Computed values

When GaO (space group Imm2) is calculated with DFT (r2SCAN), the calculated least direct gap is 2.10 eV.
When HgMgSe₂ (space group P3m1) is calculated with r2SCAN+SOC (remark: The undoped crystal's own electrons and holes change the coefficient by 10 μV/K or more up to 10¹⁸ per cm³ at 600 K and up to 10¹⁹ at 900 K, and the second set's often at heavier doping and lower temperature too. Those values, of which some even have their sign reversed, hang on the gap, and on giving electrons and holes the same relaxation time. r2SCAN usually makes a gap too narrow. HSE06 gives these bands a gap of 1.03 eV), the undoped Seebeck coefficient (a, 600 K) is -395 μV/K, the undoped Seebeck coefficient (a, 900 K) is -260 μV/K, the undoped Seebeck coefficient (c, 600 K) is -531 μV/K and the undoped Seebeck coefficient (c, 900 K) is -368 μV/K.
When CrNa₂F₄ (space group P2₁/c) (at T = 300 K) is calculated with r2SCAN+U, the lattice thermal conductivity within one 100 nm grain (a) is 1.9 W/(m K), the lattice thermal conductivity within one 100 nm grain (b) is 1.6 W/(m K) and the lattice thermal conductivity within one 100 nm grain (c) is 1.7 W/(m K).
We ran DFT (r2SCAN) on Sc6OsTe2 (space group P-62m) and found that its states at Fermi level with spin-orbit coupling is 0.84 per eV per atom.
We ran DFT (r2SCAN) on Mo₂BiAgO₈ (space group I-4) (remark: signs depend on the cell's orientation) and found that its Pockels coefficient (r51) is 7.43 pm/V, its Pockels coefficient (r63) is -5.76 pm/V, its Pockels coefficient (r41) is -4.36 pm/V and its Pockels coefficient (r13) is 3.51 pm/V.
We ran r2SCAN+SOC on free carriers (electrons) in Ba₂GeO₄ (space group P2₁/c) and found that its Seebeck coefficient at 600 K (doping 1e+18 per cm³) is -470 μV/K, its Seebeck coefficient at 600 K (doping 1e+19 per cm³) is -276 μV/K and its Seebeck coefficient at 600 K (doping 1e+20 per cm³) is -109 μV/K.
When Sr₉As₄S₁₅ (space group R3m) is calculated with r2SCAN and r2SCAN+rVV10, the static dielectric constant is 10.
When IrGeP (space group Pmn2₁) is calculated with hybrid DFT (HSE06), the electronic permittivity is 17.0, the refractive index is 4.12, the birefringence is 0.570, the reflectance below the gap is 0.372 and the electronic polarisability is 9.60 Å³ per formula unit.